## AgCuIn2S4 in I-42m, +3.38% shear strain between [001] and [110]
N12 results
median optical transition energy: 4.484 eV
strain energy: 2.546 meV per atom
shearing stress (τ): 1.083 GPa

## Al2 Ba1 Hf1 O6 in R-3
DFT (PBEsol) results
median optical transition energy: 10.10 eV

## Pb2Cd3SnS6 in P3m1
MS-PBEl results
median optical transition energy: 3.273 eV

## NaBi2S3F in P21/m
r2SCAN meta-GGA results
median optical transition energy: 4.329 eV

## Ag3Mg2F7 in I4/mmm, at 16 GPa
r2SCAN meta-GGA results
median optical transition energy: 11.70 eV

## N1 O2 Sr1 Ta1 in Pmc2₁, -1% uniaxial deformation along [010]
TASK results
median optical transition energy: 7.571 eV

## cubic KNbO₃, +1% uniaxial deformation along [001]
DFT (PBEsol) results
median optical transition energy: 5.020 eV
strain energy: 1.402 meV per atom
σ (uniaxial, tension positive): 3.729 GPa

## O8 Pb1 Sn3 in Pm, +2% biaxial strain parallel to (001)
DFT-LDA results
median optical transition energy: 5.617 eV

## Hf1 S3 Se5 Sn3 in P3m1, +1% biaxial strain parallel to (0001)
HLE17 results
median optical transition energy: 4.545 eV

## Cs3 F6 Tl1 in I4/mmm
HLE17 results
median optical transition energy: 14.65 eV

## Cs3 F6 Ga1 in I4/mmm
r2SCAN meta-GGA results
median optical transition energy: 14.08 eV

## Ag1 O8 S2 Sc1 in C2/m
DFT (PBEsol) results
median optical transition energy: 9.804 eV

## Cs2 H2 S1 Se1 in P-1
DFT (PBEsol) results
median optical transition energy: 7.392 eV

## Ag1 Ga1 O1 S1 in P1, P1 configuration, 55% heteroatomic pairs
DFT (PBEsol) results
remark: doubtful: a label or description may not fit the structure that was computed
median optical transition energy: 5.367 eV
ΔE vs. I212121 order: 3.558 meV per atom

## K1 Nb1 O6 Sc2 in R3
LAK results
median optical transition energy: 8.202 eV

## cubic PbZrO₃ in Pm-3m
DFT (PBEsol) results
median optical transition energy: 5.683 eV

## Bi2 Ca5 O2 in P4/mmm, +3.6% biaxial strain parallel to (001)
r2SCAN meta-GGA results
median optical transition energy: 4.022 eV
strain energy: 23.12 meV per atom
mean in-plane stress (negative in compression): 4.120 GPa

## tetragonal BiOBr in P4/nmm, -4.5% biaxial strain in the (001) plane, other dimensions held
G0W0+BSE results
median optical transition energy: 5.810 eV

## Hg1 Se1 Sn1 Te1 in P6₃mc, under an applied pressure of 1.5 GPa
r²SCAN+rVV10 results
median optical transition energy: 3.100 eV

## Ba1 O2 Zn1 in P4/nmm
mBJ results
median optical transition energy: 9.282 eV

## Cu2InAlSe4 in C2
r2SCAN meta-GGA results
median optical transition energy: 4.694 eV
ΔE vs. I-42m order: -1.044 meV per atom

## Cs2 F6 Li1 Rh1 in Fm-3m
DFT (PBEsol) results
median optical transition energy: 11.57 eV
Voigt–Reuss–Hill shear modulus: 9.49 GPa
Young's modulus (Voigt–Reuss–Hill average): 26.50 GPa
elastic modulus C11: 42.92 GPa
elastic modulus C12: 42.40 GPa

## C2 K1 O6 Tl1 in R-3
DFT (PBEsol) results
median optical transition energy: 7.252 eV

## O2 Sr1 in Pnma, -1.6% biaxial strain parallel to (001)
DFT (PBEsol) results
median optical transition energy: 9.654 eV
strain energy: 2.755 meV per atom
mean in-plane stress (negative in compression): -1.493 GPa

## C1 N2 O1 S2 in P2₁2₁2₁
r²SCAN+D3(BJ) results
median optical transition energy: 6.383 eV

## O2 Se1 in Pmc2₁, -0.75% biaxial strain parallel to (100)
TASK results
median optical transition energy: 8.250 eV

## AgVO3 in C2/m, on the lattice of AgTaO3
r2SCAN meta-GGA results
median optical transition energy: 4.953 eV

## Ba1 O5 Ti1 Zr1 in C2/c, at the lattice parameters of BaZrGeO₅
DFT (PBEsol) results
median optical transition energy: 7.528 eV

## Si3GeC6 in Cm, +2.4% uniaxial strain along [100]
DFT (PBEsol) results
median optical transition energy: 6.607 eV
strain energy: 9.177 meV per atom
σ (uniaxial, tension positive): 12.34 GPa

## Cd1 Nb2 O6 in C2/m, -1.2% biaxial strain parallel to (001)
DFT (PBEsol) results
median optical transition energy: 7.196 eV
strain energy: 2.783 meV per atom
mean in-plane stress (negative in compression): -2.690 GPa

## Pb6 S2 Se1 Te3 in C2/m
r2SCAN meta-GGA results
median optical transition energy: 2.610 eV

## As2 In2 O1 Rb2 in C2/m
HSE06+BSE results
median optical transition energy: 3.711 eV